Simulation summary

formula & theory & remark & minimum Pt–S distance for defect charge -1 [angstrom] & Q$_B$(Pt) at q = -1 [e] & minimum H–S distance for defect charge -1 [angstrom] & height of the H atom above the outermost atomic plane (q = -1) [angstrom] & Q$_B$(H) at q = -1 [e] \\
\hline
H_ad–Pt_Mo complex, free-standing 2H-phase MoS$_2$ single layer & hybrid DFT (HSE06) & such sites, shapes and spins missed their lab check & 2.31 & 0.23 & 1.35 & 1.12 & -0.02 \\